Calculated properties

| Formula | Symmetry | Method | Remark | Formation energy from the elements [eV per atom] |
|---|---|---|---|---|
| Ir2NbTiCa | I-4m2 | HSE06 | doubtful: it includes the strain energy of another functional's geometry | -0.68 |
| La2Zn2Sn | Immm | optB88-vdW | doubtful: it includes the strain energy of another functional's geometry | -0.50 |
| ZnTiSb | P4/nmm | r²SCAN | - | -0.17 |
| BiYRb2Te4 | P2/m | PET-OMat-S (machine-learned potential) | - | -1.01 |
| ZnAu2SiO4 | I-4 | r2SCAN+D3(BJ) | doubtful: it includes the strain energy of another functional's geometry | -1.27 |
| TiZr2SiO8 | Imm2 | LDA | doubtful: it includes the strain energy of another functional's geometry | -3.42 |
| PbAs2Te4 | R-3m | LAK | doubtful: it includes the strain energy of another functional's geometry | 0.02 |
| Al3Ga4Ba4Si | I-42m | r²SCAN | - | -0.41 |